Computed values

Within BSE on r2SCAN, ScAlO3 perovskite (Pnma) is found to have a linear dichroism of the O K edge of 0.78 Mb and a depth of the O K edge's first peak under the conduction band by the Bethe-Salpeter equation of 0.9 eV.

titanite-type TaAlCaO5 was studied in BSE on r2SCAN, where its linear dichroism of the O K edge equals 1.48 Mb and its depth of the O K edge's first peak under the conduction band by the Bethe-Salpeter equation equals 1.7 eV.

RbSmC2O6 (C2/c) was studied in BSE on r2SCAN, where its linear dichroism of the O K edge equals 3.19 Mb and its depth of the O K edge's first peak under the conduction band by the Bethe-Salpeter equation equals 2.9 eV.

Sr5BaO6 (C2/m) was studied in BSE on r2SCAN, where its linear dichroism of the O K edge equals 0.50 Mb and its depth of the O K edge's first peak under the conduction band by the Bethe-Salpeter equation equals -0.8 eV.

ErBO3 (C2/c) was studied in BSE on r2SCAN, where its linear dichroism of the O K edge equals 1.99 Mb and its depth of the O K edge's first peak under the conduction band by the Bethe-Salpeter equation equals 1.6 eV.

TlRb3O3 (P2_1/c) was studied in BSE on r2SCAN, where its linear dichroism of the O K edge equals 3.12 Mb and its depth of the O K edge's first peak under the conduction band by the Bethe-Salpeter equation equals 0.8 eV.

W2TiO8 (C2/c) was studied in BSE on r2SCAN, where its linear dichroism of the O K edge equals 2.67 Mb and its depth of the O K edge's first peak under the conduction band by the Bethe-Salpeter equation equals 0.1 eV.

WDySrNaO6 (F-43m) was studied in BSE on r2SCAN, where its linear dichroism of the O K edge equals 0.00 Mb and its depth of the O K edge's first peak under the conduction band by the Bethe-Salpeter equation equals 1.6 eV.

Within BSE on r2SCAN, monazite-type SrSeO4 is found to have a linear dichroism of the O K edge of 4.96 Mb and a depth of the O K edge's first peak under the conduction band by the Bethe-Salpeter equation of 3.2 eV.

Within BSE on r2SCAN, wolframite-type WMgO4 is found to have a linear dichroism of the O K edge of 3.93 Mb and a depth of the O K edge's first peak under the conduction band by the Bethe-Salpeter equation of 2.4 eV.

Ca2Ge3O8 (C2/m) was studied in BSE on r2SCAN, where its linear dichroism of the O K edge equals 2.09 Mb and its depth of the O K edge's first peak under the conduction band by the Bethe-Salpeter equation equals -0.1 eV.

MoSc2O6 (P4_2/mnm) was studied in BSE on r2SCAN, where its linear dichroism of the O K edge equals 1.11 Mb and its depth of the O K edge's first peak under the conduction band by the Bethe-Salpeter equation equals 1.6 eV.

Ta3O7F (Cmmm) was studied in BSE on r2SCAN, where its linear dichroism of the O K edge equals 2.52 Mb and its depth of the O K edge's first peak under the conduction band by the Bethe-Salpeter equation equals -0.2 eV.

Within BSE on r2SCAN, high-temperature monoclinic BiPO4 is found to have a linear dichroism of the O K edge of 2.78 Mb and a depth of the O K edge's first peak under the conduction band by the Bethe-Salpeter equation of 0.5 eV.

hexagonal perovskite NiBaO3 was studied in BSE on r2SCAN, where its linear dichroism of the O K edge equals 2.75 Mb and its depth of the O K edge's first peak under the conduction band by the Bethe-Salpeter equation equals 1.8 eV.

ZrPbO4 (I4_1/a) was studied in BSE on r2SCAN, where its linear dichroism of the O K edge equals 0.68 Mb and its depth of the O K edge's first peak under the conduction band by the Bethe-Salpeter equation equals 0.6 eV.